crystal; space group; functional; remark; B/G ratio; longitudinal sound velocity v_L [km s⁻¹]; sound velocity v_T (shear mode) [km s⁻¹]; average elastic wave velocity v_m [km s⁻¹]; Θ_D [K]; minimum lattice thermal conductivity [W/(m K)]
CrMnRh4Al2; P4/mmm; r2SCAN; metallic, and in good metals electrons carry most of the heat; 2.00; 6.20; 3.40; 3.79; 473; 1.3